Computed values

r2SCAN+rVV10//rev-vdW-DF2 gives CH<sub>3</sub>CH<sub>2</sub>CH<sub>3</sub>/Rh(111) (remark: the same calculation in rev-vdW-DF2 missed its lab check on binding energies; the slab's lower magnetic state isn't used) a ΔG<sub>ads</sub> (harmonic approximation, 200 °C, 10 Pa) of 0.49 eV, a ΔG<sub>ads</sub> (harmonic approximation, 300 °C, 10 Pa) of 0.71 eV and a ΔG<sub>ads</sub> (harmonic approximation, 400 °C, 10 Pa) of 0.93 eV.
optB88-vdW//rev-vdW-DF2 predicts that Al(Me-amd)(CH3)2 adsorbed on Ru(10-11) (Me-amd: N,N'-dimethylacetamidinate) (remark: the same calculation in rev-vdW-DF2 missed its lab check on binding energies; some starts fell apart, so it may be short-lived) has a ΔG<sub>ads</sub> (harmonic approximation, 200 °C, 10 Pa) of -1.17 eV, a ΔG<sub>ads</sub> (harmonic approximation, 300 °C, 10 Pa) of -0.80 eV and a ΔG<sub>ads</sub> (harmonic approximation, 400 °C, 10 Pa) of -0.43 eV.
optB88-vdW//rev-vdW-DF2 gives HI/CoAl(110) with mixed Al/Co termination (remark: the same calculation in rev-vdW-DF2 missed its lab check on binding energies) a ΔG<sub>ads</sub> (harmonic approximation, 200 °C, 10 Pa) of 0.44 eV, a ΔG<sub>ads</sub> (harmonic approximation, 300 °C, 10 Pa) of 0.66 eV and a ΔG<sub>ads</sub> (harmonic approximation, 400 °C, 10 Pa) of 0.87 eV.
r2SCAN+rVV10//rev-vdW-DF2 predicts that cyclo-[C(CH<sub>2</sub>CH<sub>3</sub>)(SiI<sub>3</sub>)CHCHCHCH] on Si-terminated CoSi<sub>2</sub>(111) (remark: the same calculation in rev-vdW-DF2 missed its lab check on binding energies) has a ΔG<sub>ads</sub> (harmonic approximation, 200 °C, 10 Pa) of 0.63 eV, a ΔG<sub>ads</sub> (harmonic approximation, 300 °C, 10 Pa) of 0.93 eV and a ΔG<sub>ads</sub> (harmonic approximation, 400 °C, 10 Pa) of 1.22 eV.
RPBE//rev-vdW-DF2 predicts that TiF<sub>4</sub>/TiN(100) with mixed N/Ti termination (remark: the same calculation in rev-vdW-DF2 missed its lab check on binding energies) has a ΔG<sub>ads</sub> (harmonic approximation, 200 °C, 10 Pa) of -0.26 eV, a ΔG<sub>ads</sub> (harmonic approximation, 300 °C, 10 Pa) of 0.02 eV and a ΔG<sub>ads</sub> (harmonic approximation, 400 °C, 10 Pa) of 0.29 eV.
optB88-vdW//rev-vdW-DF2 gives RhF<sub>4</sub> adsorbed at the Si-terminated (011) face of MnP-structured RhSi, with axes b < a < c (remark: the same calculation in rev-vdW-DF2 missed its lab check on binding energies) a ΔG<sub>ads</sub> (harmonic approximation, 200 °C, 10 Pa) of -4.65 eV, a ΔG<sub>ads</sub> (harmonic approximation, 300 °C, 10 Pa) of -4.37 eV and a ΔG<sub>ads</sub> (harmonic approximation, 400 °C, 10 Pa) of -4.10 eV.
rev-vdW-DF2 gives atomic Cl adsorbed on Mo/N-terminated β-Mo2N(001) (remark: this method missed its lab check on binding energies) a ΔG<sub>ads</sub> (harmonic approximation, 200 °C, 10 Pa) of -3.25 eV, a ΔG<sub>ads</sub> (harmonic approximation, 300 °C, 10 Pa) of -3.05 eV and a ΔG<sub>ads</sub> (harmonic approximation, 400 °C, 10 Pa) of -2.85 eV.
r2SCAN+rVV10//rev-vdW-DF2 predicts that cyclo-[CH<sub>2</sub>CH<sub>2</sub>CH<sub>2</sub>CH<sub>2</sub>CH<sub>2</sub>CH<sub>2</sub>] on Si-terminated Mo<sub>3</sub>Si(110) (remark: the same calculation in rev-vdW-DF2 missed its lab check on binding energies) has a ΔG<sub>ads</sub> (harmonic approximation, 200 °C, 10 Pa) of 0.57 eV, a ΔG<sub>ads</sub> (harmonic approximation, 300 °C, 10 Pa) of 0.79 eV and a ΔG<sub>ads</sub> (harmonic approximation, 400 °C, 10 Pa) of 1.01 eV.
r2SCAN+rVV10//rev-vdW-DF2 gives AlH(CH<sub>3</sub>)Cl on Al-terminated Al<sub>3</sub>Ti(110) (remark: the same calculation in rev-vdW-DF2 missed its lab check on binding energies; some starts fell apart, so it may be short-lived) a ΔG<sub>ads</sub> (harmonic approximation, 200 °C, 10 Pa) of -0.63 eV, a ΔG<sub>ads</sub> (harmonic approximation, 300 °C, 10 Pa) of -0.37 eV and a ΔG<sub>ads</sub> (harmonic approximation, 400 °C, 10 Pa) of -0.10 eV.
optB88-vdW//rev-vdW-DF2 gives RuCp2 adsorbed on Al-terminated RuAl(100) (remark: the same calculation in rev-vdW-DF2 missed its lab check on binding energies) a ΔG<sub>ads</sub> (harmonic approximation, 200 °C, 10 Pa) of 0.56 eV, a ΔG<sub>ads</sub> (harmonic approximation, 300 °C, 10 Pa) of 0.80 eV and a ΔG<sub>ads</sub> (harmonic approximation, 400 °C, 10 Pa) of 1.03 eV.
r2SCAN+rVV10//rev-vdW-DF2 predicts that CH3N(CH3)CH2C(CH3)O adsorbed on Ni-terminated δ-Ni2Si(100) (axes b < a < c) (remark: the same calculation in rev-vdW-DF2 missed its lab check on binding energies) has a ΔG<sub>ads</sub> (harmonic approximation, 200 °C, 10 Pa) of -0.76 eV, a ΔG<sub>ads</sub> (harmonic approximation, 300 °C, 10 Pa) of -0.44 eV and a ΔG<sub>ads</sub> (harmonic approximation, 400 °C, 10 Pa) of -0.13 eV.
rev-vdW-DF2 gives IrO3 adsorbed on Ir(111) (remark: this method missed its lab check on binding energies) a ΔG<sub>ads</sub> (harmonic approximation, 200 °C, 10 Pa) of -1.75 eV, a ΔG<sub>ads</sub> (harmonic approximation, 300 °C, 10 Pa) of -1.47 eV and a ΔG<sub>ads</sub> (harmonic approximation, 400 °C, 10 Pa) of -1.19 eV.
optB88-vdW//rev-vdW-DF2 predicts that AlCl₂F on the γ-TiAl(110) surface terminated by Al (remark: the same calculation in rev-vdW-DF2 missed its lab check on binding energies) has a ΔG<sub>ads</sub> (harmonic approximation, 200 °C, 10 Pa) of -0.81 eV, a ΔG<sub>ads</sub> (harmonic approximation, 300 °C, 10 Pa) of -0.54 eV and a ΔG<sub>ads</sub> (harmonic approximation, 400 °C, 10 Pa) of -0.29 eV.
r2SCAN+rVV10//rev-vdW-DF2 predicts that cyclo[C(CH<sub>2</sub>CH<sub>3</sub>)(SiH<sub>3</sub>)CHCHCHCH]* on Ru/Si-terminated CsCl-type RuSi(110) (remark: the same calculation in rev-vdW-DF2 missed its lab check on binding energies) has a ΔG<sub>ads</sub> (harmonic approximation, 200 °C, 10 Pa) of -1.21 eV, a ΔG<sub>ads</sub> (harmonic approximation, 300 °C, 10 Pa) of -0.88 eV and a ΔG<sub>ads</sub> (harmonic approximation, 400 °C, 10 Pa) of -0.56 eV.
r2SCAN+rVV10//rev-vdW-DF2 predicts that CpH adsorbed on Si-terminated ZrSi2(021) (axes c < a < b) (remark: the same calculation in rev-vdW-DF2 missed its lab check on binding energies) has a ΔG<sub>ads</sub> (harmonic approximation, 200 °C, 10 Pa) of -0.34 eV, a ΔG<sub>ads</sub> (harmonic approximation, 300 °C, 10 Pa) of -0.06 eV and a ΔG<sub>ads</sub> (harmonic approximation, 400 °C, 10 Pa) of 0.21 eV.
optB88-vdW//rev-vdW-DF2 predicts that HBr(ads) on hex. MoSi<sub>2</sub>(10-11) (Si-term.) (remark: the same calculation in rev-vdW-DF2 missed its lab check on binding energies) has a ΔG<sub>ads</sub> (harmonic approximation, 200 °C, 10 Pa) of 0.68 eV, a ΔG<sub>ads</sub> (harmonic approximation, 300 °C, 10 Pa) of 0.88 eV and a ΔG<sub>ads</sub> (harmonic approximation, 400 °C, 10 Pa) of 1.08 eV.
r2SCAN+rVV10//rev-vdW-DF2 gives SiH<sub>4</sub> on Si-terminated TaSi<sub>2</sub>(10-12) (remark: the same calculation in rev-vdW-DF2 missed its lab check on binding energies; some starts fell apart, so it may be short-lived) a ΔG<sub>ads</sub> (harmonic approximation, 200 °C, 10 Pa) of 0.25 eV, a ΔG<sub>ads</sub> (harmonic approximation, 300 °C, 10 Pa) of 0.50 eV and a ΔG<sub>ads</sub> (harmonic approximation, 400 °C, 10 Pa) of 0.74 eV.
optB88-vdW//rev-vdW-DF2 predicts that CHCOH/Co(0001) (remark: the same calculation in rev-vdW-DF2 missed its lab check on binding energies) has a ΔG<sub>ads</sub> (harmonic approximation, 200 °C, 10 Pa) of -1.81 eV, a ΔG<sub>ads</sub> (harmonic approximation, 300 °C, 10 Pa) of -1.54 eV and a ΔG<sub>ads</sub> (harmonic approximation, 400 °C, 10 Pa) of -1.26 eV.
optB88-vdW//rev-vdW-DF2 predicts that H<sub>2</sub>O adsorbed on the (010) surface of ScSi with mixed Sc/Si termination (lattice parameters c < a < b) (remark: the same calculation in rev-vdW-DF2 missed its lab check on binding energies) has a ΔG<sub>ads</sub> (harmonic approximation, 200 °C, 10 Pa) of 0.19 eV, a ΔG<sub>ads</sub> (harmonic approximation, 300 °C, 10 Pa) of 0.40 eV and a ΔG<sub>ads</sub> (harmonic approximation, 400 °C, 10 Pa) of 0.61 eV.
r2SCAN+rVV10//rev-vdW-DF2 predicts that Al(CH3CH(CH2)CH3)F2 adsorbed on Al-terminated Al3Ta(110) (remark: the same calculation in rev-vdW-DF2 missed its lab check on binding energies) has a ΔG<sub>ads</sub> (harmonic approximation, 200 °C, 10 Pa) of -1.14 eV, a ΔG<sub>ads</sub> (harmonic approximation, 300 °C, 10 Pa) of -0.85 eV and a ΔG<sub>ads</sub> (harmonic approximation, 400 °C, 10 Pa) of -0.56 eV.
RPBE//rev-vdW-DF2 predicts that atomic Cl adsorbed on Si-terminated C54-TiSi2(111) (remark: the same calculation in rev-vdW-DF2 missed its lab check on binding energies) has a ΔG<sub>ads</sub> (harmonic approximation, 200 °C, 10 Pa) of -1.89 eV, a ΔG<sub>ads</sub> (harmonic approximation, 300 °C, 10 Pa) of -1.69 eV and a ΔG<sub>ads</sub> (harmonic approximation, 400 °C, 10 Pa) of -1.49 eV.
rev-vdW-DF2 predicts that BHF2 adsorbed on Mo(110) (remark: this method missed its lab check on binding energies) has a ΔG<sub>ads</sub> (harmonic approximation, 200 °C, 10 Pa) of 0.06 eV, a ΔG<sub>ads</sub> (harmonic approximation, 300 °C, 10 Pa) of 0.32 eV and a ΔG<sub>ads</sub> (harmonic approximation, 400 °C, 10 Pa) of 0.57 eV.
r2SCAN+rVV10//rev-vdW-DF2 gives Ni(acac)2 adsorbed on Al/Ni-terminated NiAl(110) (acac: acetylacetonate) (remark: the same calculation in rev-vdW-DF2 missed its lab check on binding energies) a ΔG<sub>ads</sub> (harmonic approximation, 200 °C, 10 Pa) of -1.00 eV, a ΔG<sub>ads</sub> (harmonic approximation, 300 °C, 10 Pa) of -0.72 eV and a ΔG<sub>ads</sub> (harmonic approximation, 400 °C, 10 Pa) of -0.45 eV.
optB88-vdW//rev-vdW-DF2 predicts that Cu(dmap)2 adsorbed on Cu(111) (dmap: 1-dimethylamino-2-propoxide) (remark: the same calculation in rev-vdW-DF2 missed its lab check on binding energies) has a ΔG<sub>ads</sub> (harmonic approximation, 200 °C, 10 Pa) of -1.12 eV, a ΔG<sub>ads</sub> (harmonic approximation, 300 °C, 10 Pa) of -0.83 eV and a ΔG<sub>ads</sub> (harmonic approximation, 400 °C, 10 Pa) of -0.54 eV.